Calculated properties

- Fd-3m Si_(1−x)As_x with x = 0.781% (3.9×10²⁰ substitutional As atoms per cm³), neutral dopants in a periodic supercell, undoped r2SCAN lattice parameters, without SOC: TASK on r2SCAN geometries (remark: not checked against measurements) E_F relative to the CB edge (undoped host, equal number of excess electrons, jellium countercharge) 0.169 eV
- 3C-SiC:Te (F-43m, [Te] = 1.5×10²¹ cm⁻³, 3.12% of C sites), neutral dopants in a periodic supercell, undoped r2SCAN lattice parameters, without SOC: r²SCAN (remark: not checked against measurements) E_F relative to the CB edge (undoped host, rigid bands, equal number of added electrons) 0.960 eV, N(E_F) of the undoped host with rigid bands filled to the same electron concentration 5.6e+21 per eV per cm³
- F-43m InP host with tin incorporated at 1.56% of the indium lattice positions (3.1×10²⁰ cm⁻³), periodically arranged neutral impurities, cell dimensions from r2SCAN+rVV10 for the undoped crystal, no spin-orbit interaction: r²SCAN (remark: not checked against measurements; the band is ill-defined at some k-points; the Fermi level is uncertain; the sampled k-points may miss some valleys) Fermi level position above the CBM 0.852 eV
- 3C-SiC:Te (F-43m, [Te] = 1.8×10²¹ cm⁻³, 3.7% of Si sites), without spin-orbit coupling, r2SCAN cell size and shape kept as before doping, periodically spaced neutral dopants, local point group -43m: r²SCAN (remark: not checked against measurements; another form is close in energy, and other methods may prefer it) E_F relative to the CB edge (undoped host, equal number of excess electrons, jellium countercharge) 1.061 eV
- bulk GaAs (F-43m) in which Sn substitutes for 6.25% of the Ga (N_Sn = 1.4×10²¹ cm⁻³), neutral dopants in a periodic supercell, undoped r2SCAN lattice parameters, without SOC: r²SCAN (remark: not checked against measurements; the sampled k-points may miss some valleys) E_F relative to the CB edge (undoped host, equal number of excess electrons, jellium countercharge) 0.868 eV
- 3C-SiC:Sb (F-43m, [Sb] = 1.5×10²¹ cm⁻³, 3.12% of C sites), neutral dopants in a periodic supercell, undoped r2SCAN lattice parameters, without SOC: HSE06 on r2SCAN geometries (remark: not checked against measurements) E_F relative to the CB edge (undoped host, equal number of excess electrons, jellium countercharge) 0.668 eV
- Si3Ge (P-4m2) with Sb on 2.08% of the Si sites (7.5×10²⁰ cm⁻³), ordered alloy, periodic array of neutral dopants, site beside 2 Si and 2 Ge, at the undoped r2SCAN lattice, site symmetry mm2, no spin-orbit coupling: HSE06 on r2SCAN geometries (remark: not checked against measurements; another form is close in energy, and other methods may prefer it; the sampled k-points may miss some valleys) E_F relative to the CB edge (undoped host, equal number of excess electrons, jellium countercharge) 0.409 eV
- SnO2 (P42/mnm) with As on 4.17% of the Sn sites (1.1×10²¹ cm⁻³), periodic array of neutral dopants, at the undoped r2SCAN lattice, no spin-orbit coupling: LAK on r2SCAN geometries (remark: not checked against measurements; the Fermi level is uncertain) Fermi level position above the CBM 1.137 eV